Simulation summary

We ran HISS on a Si dangling bond (backed by three O) with added OH near the interface of SiO2 on Si(001) (model 2) (distance from interface 1 into the amorphous SiO2: 2.6 Å) (remark: one site in one model; its depth differs with its charge; the site was built around H, so may be tight; a lower structure may be missing; not checked against measurements) and found that its binding energy (positive if bound) relative to a free OH radical, Fermi level at the VBM of Si is 5.98 eV.
When an N vacancy with added OH near the interface of Al2O3 on GaN(0001) (1.5 Å from the Al2O3/Ga-face GaN(0001) interface (interface 1), on the GaN side) is calculated with HISS (remark: one site in one model; the passivant doesn't stay bonded at the defect; not checked against measurements), the binding energy (positive if bound) relative to a free OH radical, charge 0 before and after is 5.06 eV and the binding energy (positive if bound) relative to a free OH radical, Fermi level at the CBM of GaN is 4.24 eV.
When an O dangling bond (backed by one Si) with added OH near the interface of SiO2 on Si0.75Ge0.25(001) strained to Si (5.4 Å into the amorphous SiO2 from interface 1) is calculated with HSE06 (remark: one site in one model; has a partly filled orbital; the site was built around H, so may be tight; a lower structure may be missing; not checked against measurements), the binding energy (positive if bound) relative to a free OH radical, charge 0 before and after is 2.16 eV.
When an N vacancy with added OH near the interface of Si3N4 on Si(001) (0.1 Å into the Si from interface 1) is calculated with HSE06 (remark: one site in one model; the passivant doesn't stay bonded at the defect; not checked against measurements), the binding energy (positive if bound) relative to a free OH radical, charge +1 before and after is 5.71 eV, the binding energy (positive if bound) relative to a free OH radical, charge 0 before and after is 6.69 eV, the binding energy (positive if bound) relative to a free OH radical, charge -1 before and after is 4.92 eV, the binding energy (positive if bound) relative to a free OH radical, Fermi level at the VBM of Si is 6.33 eV, the energy released on binding a free OH radical, Fermi level at the middle of the Si band gap is 6.69 eV and the E_bind (gas-phase OH radical reference, >0 = bound), EF = E_CBM of Si is 6.36 eV.